formula; symmetry; case; method; remark; substitutional energy [eV]
rock-salt GaTe; Fm-3m; Pb substituting for Ga, 1 in 27; DFT (r2SCAN); -; 0.04
Ca2Mg3Ir; P63/mmc; La substituting for Ca, 1 in 12; DFT (PBEsol); -; -0.14
triclinic BeHg3S4; P1; In_Hg (site 3 of 3), sublattice concentration 1/12; r2SCAN+SOC; doubtful: it includes the strain energy of another functional's geometry; -0.54
tetragonal La8Ge5Te; I-4; Pb_Ge (site 1 of 2), sublattice concentration 1/10; optPBE-vdW; -; 0.67